crystal & space group & method & result \\
\hline
Pt2BaS3 & P41212 & r2SCAN meta-GGA & frequency of the most intense IR-active phonon 331 cm⁻¹; IR intensity of the most intense mode 149 km/mol; ΣI_IR 757 km/mol; wavenumber of the highest-lying longitudinal polar phonon 427 cm⁻¹ \\
HfMnF6 & R-3 & r²SCAN+U & average frequency weighted by the Mn partial VDOS 209 cm⁻¹; average frequency weighted by the Hf partial VDOS 164 cm⁻¹; average frequency weighted by the F partial VDOS 275 cm⁻¹ \\